First-principles data

Crystal  Symmetry  System  Method  Remark  Result
loss of one Cl atom from adsorbed MoOCl₄ to the Mo(321) surface, leaving MoOCl₃* and Cl*, at a CH₃ precoverage of 7.2 per nm²  -  slab cell with a surface area of 1.11 nm²  harmonic transition-state theory on r2SCAN+rVV10//rev-vdW-DF2  the same calculation in rev-vdW-DF2 missed its lab check on clean surfaces' barriers; the saddle has no imaginary mode on a rigid slab; the layer rearranges into a higher form than its reference, and a lower one may exist; the search may have missed a lower arrangement of the layer; any barrier to entering the layer is left out; may be too fast, as any rise to the separated fragments isn't counted  log10 of the reaction probability per collision from the gas (300 °C, if the layer doesn't block it) 0.0
the aqueous conversion of [Ba(HO2)(OH)(H2O)6] (distorted square antiprismatic, singlet, ligand bound by 1 OH, protonated at coordinated O) to [Ba(HO2)(OH)(H2O)5] (dodecahedral, singlet, ligand bound by 1 O and 1 OH, protonated at coordinated O)  -  balanced by liquid water; ligand, in any protonation state: peroxide  ωB97M-V/SMD//B3LYP-D4 with no outer waters  not checked against measurements  standard Gibbs energy change at 25 °C -11.0 kJ/mol
(CH₃)₂NNH₂* → N(CH₃)₂* + NH₂* on Pt(111)  -  -  rev-vdW-DF2  this method missed its lab check; no saddle was found on the path  energy of the proposed path's top above the adsorbed reactant 0.59 eV; energy of the proposed path's top relative to the gas-phase reactant -1.15 eV
amorphous SiO₂ surface bearing 1.4 free OH groups per square nanometer  -  etch step (*O)3Si(OH) + HF(g) + H2O(g) → (*O)2SiF(OH) + *OH + H2O(g) (HF breaking the Si-O back bond, with H2O as the proton's relay), reacting Si initially has O nearest neighbors at 1.62, 1.63, 1.65 and 1.66 Å and loses its bond to the one at 1.66 Å, 1.45 nm² cell  transition-state theory on HSE06-D3(BJ)//r2SCAN+rVV10  r2SCAN+rVV10 missed its lab check on barriers; one patch of a glass that a learned potential made; one site of one small amorphous model; the surface is metastable, as it has a lower form  log10 of the rate constant of crossing the barrier in s⁻¹ (from the adsorbed state, 25 °C) 0.2; log10 of the rate constant of crossing the barrier in s⁻¹ (from the adsorbed state, 250 °C) 5.2; log10 of the rate constant of crossing the barrier in s⁻¹ (from the adsorbed state, 600 °C) 7.8
polar orthorhombic (Pca21) ZrO2 with Sn on 6.25% of the cation sites  -  (111) film at 0% biaxial strain, one quasi-random Zr30Sn2O64 cell, uniform polarization reversal with oxygen crossing the cation planes, through Pbcm  PBEsol  the same calculation in r2SCAN+rVV10 missed its lab check; real films switch at far lower fields  intrinsic coercive field from the path's steepest slope (forward) 13.9 MV/cm; intrinsic coercive field from the path's steepest slope (backward) 14.3 MV/cm
2H-AlN  -  (O_N + Hf_Al) complex, charge -1, spin 1/2, about Cs symmetry, nucleus: Al with 4 N at 1.86 to 1.90 Å, 3.32 Å from the atom with the most spin, mean of 2 alike  r2SCAN on HSE06 geometries  -  net spin on the atom (in its Voronoi cell) 0.007 electrons
amorphous gallium zinc oxide with an atomic Ga:Zn ratio of 5:1  -  O atom (of a hydroxyl; neighbours Ga at 1.87 Å (which has 5 O), Ga at 2.03 Å (4 O); H at 0.970 Å; 0.97 Å from the defect) at interstitial H (charge -1; as a hydroxyl; nearest metals Ga at 2.4 Å, Ga at 2.6 Å, Ga at 2.7 Å, Zn at 3.0 Å and Ga at 3.2 Å)  HSE06 on r2SCAN geometries  such values missed their lab check; a learned potential made the glass; metals trap two of the electrons  quadrupole coupling C_Q of ¹⁷O -6.73 MHz; field-gradient asymmetry η 0.85
the reaction SiH2OC(CH3)(CHC(CH3)(O))* → acac* + SiH2* on Ru(10-11)  -  acac: acetylacetonate  rev-vdW-DF2  this method missed its lab check; the barrier may be too low, as DFT didn't follow the whole path  activation barrier from the adsorbed reactant 0.09 eV
Ga3AlP4  P-43m  Fe on Ga's site, an ordered alloy  r²SCAN  -  distance from the Fe atom to its nearest neighbour, P (charge 0) 2.34 Å; displacement of the Fe atom from the lattice site (charge 0) 0.00 Å; distance from the Fe atom to its nearest neighbour, P (charge -1) 2.33 Å; displacement of the Fe atom from the lattice site (charge -1) 0.00 Å; distance from the Fe atom to its nearest neighbour, P (charge -2) 2.28 Å; displacement of the Fe atom from the lattice site (charge -2) 0.00 Å
Si(111) surface with its remaining dangling bonds terminated by H  -  reaction F* + H* → HF(g) (recombinative desorption) at two neighbouring top atoms (Si-F and Ge-H), in-plane supercell area 1.15 nm²  r2SCAN+rVV10  a state with two lone dangling bonds may have a lower, spin-polarized form  zero-point correction to the reaction energy (to the separated products) -0.03 eV
SiH₂I adsorbed on the Ni/Si-terminated (111) surface of NiSi precovered with 1.9 dmap per nm²  -  1.54 nm² cell, dmap: 1-dimethylamino-2-propoxide  optB88-vdW//rev-vdW-DF2  the same calculation in rev-vdW-DF2 missed its lab check on clean surfaces; the layer has a lower arrangement that the search missed; the clean surface's cell may differ in width  change in adsorption energy from the clean surface (positive if weaker) -0.12 eV
HfO2  Pca21  Mg on Hf's site next to Si on Hf's site, charge -3, spin 1/2, about C1 symmetry, nucleus: Mg with 6 O at 2.11 to 2.27 Å, part of the defect, 3.19 Å from the atom with the most spin  DD-PBE0 on HSE06 geometries  the electron may be partly the host's own  net spin on the atom (in its Voronoi cell) 0.003 electrons
added Bi atom in a-Mo₂C  -  relaxed from the largest voids, site-averaged  RPBE on r2SCAN geometries  the same calculation in r2SCAN missed its lab check; a learned potential made the glass; other atoms move most in some hops; single hops understate the barrier to diffusion  barrier of the easiest single hop 2.09 eV; solution energy at the easiest hop's saddle (against bulk Bi) 5.49 eV
O vacancy near an interface of the HfO₂/SiO₂/Si(110) stack  -  site bound to 2 Si in amorphous SiO₂, 0.8 Å from interface 1, where SiO₂ meets the upper (110) face of silicon  r²SCAN  one site in one model; shallow levels aren't counted  stable charge across the gap of Si 0.00 e
Si diffusion along the Σ5 (310)[001] symmetric tilt grain boundary in bcc W  -  -  r²SCAN  this method missed its lab check  segregation energy from its most stable site in bulk W (negative if bound) -1.13 eV
HF₂⁻ attack, with NH₄⁺, on the Si-Si bond of SiF₂-Si in water, at an edge site of a ten-atom Si cluster capped with H that models a Si(100) surface  -  with 3 extra waters treated explicitly, 1 mol L⁻¹ preassembled etchant, via an associative path other than the lowest path identified  ωB97M-V/SMD//B3LYP-D4  this method missed its lab check; rough, as a constrained structure stands in for a saddle  Gibbs energy barrier at 25 °C (largest rise from the reactants or any minimum reached first) 47.6 kJ/mol